Computed values

The reaction O-H* + WF6 → O-WF5* + HF on amorphous HfO2 with 6.7 OH per nm² (1.19 nm² cell, gas at 10 Pa) was studied in transition-state theory on optB88-vdW//r2SCAN+rVV10 (remark: r2SCAN+rVV10 missed its lab check on sticking probabilities; a higher saddle may lie on the way; a lower path may exist; includes a rearrangement of the surface; one patch of a glass that a learned potential made), where its activation energy for reaction out of the adsorbed state from the Arrhenius equation at 250 °C equals 0.99 eV and its common logarithm of the forward reaction rate coefficient (per second, from the adsorbed state) at 250 °C equals 3.3.
Within transition-state theory on r2SCAN+rVV10, the reaction Ru(dmbd)(CO)3 → Ru(dmbd)(CO)2* + CO (Ru(dmbd)(CO)3 = tricarbonyl(2,3-dimethylbutadiene)ruthenium) at a full inhibitor layer of acetic acid (bound by AcOH + NH2* → C2H3O2* + NH3; 4.3 per nm²), less one molecule per cell, on a-Si3N4 with 4.3 NH2/nm² and 4.3 NH/nm² (surface cell area 1.16 nm², p = 10 Pa) (remark: not checked against measurements; an unconfirmed saddle; its edge-sharing tetrahedra may be unusually reactive; one patch of a glass that a learned potential made; the slab has a lower form; with estimated vibrations) is found to have an activation energy for reaction out of the adsorbed state from the Arrhenius equation at 250 °C of 1.93 eV, a log10(A / s⁻¹) for the reaction from the adsorbed state at 250 °C of 14.2, a common logarithm of the forward reaction rate coefficient (per second, from the adsorbed state) at 250 °C of -4.4, a log10 of the rate constant of the reverse reaction in s⁻¹ at 250 °C of 6.7 and a log10 of the reactive sticking coefficient at 250 °C of -16.4.
The reaction [C2H5O]* + HfCl4 → Cl* + [C2H5O]HfCl3 at a full inhibitor layer of ethanol (bound by EtOH → C2H5O* + ½ H2; 5.4 per nm²) on clean Co(0001) (surface cell area 1.47 nm², p = 10 Pa) was studied in transition-state theory on r2SCAN+rVV10 (remark: not checked against measurements; a lower path may exist; from a constrained structure, not a true saddle; the top may be a constrained point on the way into the layer; with estimated vibrations), where its activation energy for reaction out of the adsorbed state from the Arrhenius equation at 250 °C equals 0.88 eV, its log10(A / s⁻¹) for the reaction from the adsorbed state at 250 °C equals 13.2, its common logarithm of the forward reaction rate coefficient (per second, from the adsorbed state) at 250 °C equals 4.8, its log10 of the rate constant of the reverse reaction in s⁻¹ at 250 °C equals -1.6 and its log10 of the reactive sticking coefficient at 250 °C equals -9.1.
The reaction RuCp2 → C10H9Ru* + H* (by C-H scission, on the surface's metal atoms; RuCp2 = bis(cyclopentadienyl)ruthenium) at a full inhibitor layer of aniline (bound by aniline → C6H6N* + ½ H2; 4.5 per nm²) on bare TiN(100) (1.78 nm² cell, gas at 10 Pa) was studied in transition-state theory on r2SCAN+rVV10 (remark: not checked against measurements; from a constrained structure, not a true saddle; its electronic state is in doubt; with estimated vibrations), where its activation energy for reaction out of the adsorbed state from the Arrhenius equation at 250 °C equals 3.69 eV, its log10(A / s⁻¹) for the reaction from the adsorbed state at 250 °C equals 12.8 and its common logarithm of the forward reaction rate coefficient (per second, from the adsorbed state) at 250 °C equals -22.8.
Within transition-state theory on r2SCAN+rVV10, the reaction Hf(NMe2)4 → C8H23HfN4* + H* (by C-H scission; Hf(NMe2)4 = tetrakis(dimethylamido)hafnium) at a full inhibitor layer of iodoethane (bound by EtI → C2H4* + I* + ½ H2; 2.7 per nm²), less one molecule per cell, on bare W(110) (1.48 nm² cell, gas at 10 Pa) (remark: not checked against measurements; the inhibitors move aside, over an unknown barrier; the reference layer relaxed to a lower form; with estimated vibrations) is found to have an activation energy for reaction out of the adsorbed state from the Arrhenius equation at 250 °C of 0.55 eV, a log10(A / s⁻¹) for the reaction from the adsorbed state at 250 °C of 8.5, a common logarithm of the forward reaction rate coefficient (per second, from the adsorbed state) at 250 °C of 3.2, a log10 of the rate constant of the reverse reaction in s⁻¹ at 250 °C of -1.8 and a log10 of the reactive sticking coefficient at 250 °C of -6.8.
The reaction Mo(PhEt)2 → C16H19Mo* + H* (by C-H scission; Mo(PhEt)2 = bis(ethylbenzene)molybdenum) at a full inhibitor layer of 3-hexyne (bound by hexyne → C6H9* + ½ H2; 3.3 per nm²), less one molecule per cell, on bare Mo(110) (1.54 nm² cell, gas at 10 Pa) was studied in transition-state theory on rev-vdW-DF2//r2SCAN+rVV10 (remark: not checked against measurements; with estimated vibrations), where its activation energy for reaction out of the adsorbed state from the Arrhenius equation at 250 °C equals 0.51 eV, its common logarithm of the forward reaction rate coefficient (per second, from the adsorbed state) at 250 °C equals 7.6 and its log10 of the rate constant of the reverse reaction in s⁻¹ at 250 °C equals 2.8.
Within transition-state theory on optB88-vdW//r2SCAN+rVV10, the reaction C2H3O2* + NH3 → AcOH + NH2* at a full inhibitor layer of acetic acid (bound by AcOH + OH* → C2H3O2* + H2O; 0.7 per nm²) on methylated amorphous SiO2 with 2.8 × 10¹⁴ Si-CH3/cm² and 1.4 × 10¹⁴ OH/cm² (SiOCH model) (surface cell area 1.45 nm², p = 10 Pa) (remark: r2SCAN+rVV10 missed its lab check on layers' densities and losses; one patch of a glass that a learned potential made; the slab may have a lower form) is found to have an activation energy for reaction out of the adsorbed state from the Arrhenius equation at 250 °C of 0.53 eV, a common logarithm of the forward reaction rate coefficient (per second, from the adsorbed state) at 250 °C of 7.3, a log10 of the rate constant of the reverse reaction in s⁻¹ at 250 °C of 8.6, a log10[k_des(product) (s⁻¹)] at 250 °C of 12.7 and a log10 of the reactive sticking coefficient at 250 °C of -7.1.
Within transition-state theory on r2SCAN+rVV10, the reaction O-H* + SiMe3Cl → O-SiMe3* + HCl (SiMe3Cl = chlorotrimethylsilane) on amorphous Al2O3 surface with an OH density of 7.2 nm⁻² (surface cell area 1.11 nm², p = 10 Pa) (remark: this method missed its lab check on sticking probabilities; a lower path may exist; one patch of a glass that a learned potential made; other bonds change too; the slab has a lower form) is found to have an activation energy for reaction out of the adsorbed state from the Arrhenius equation at 250 °C of 0.42 eV, a log10(A / s⁻¹) for the reaction from the adsorbed state at 250 °C of 10.9, a common logarithm of the forward reaction rate coefficient (per second, from the adsorbed state) at 250 °C of 6.9, a log10 of the rate constant of the reverse reaction in s⁻¹ at 250 °C of 6.5 and a log10 of the reactive sticking coefficient at 250 °C of -3.9.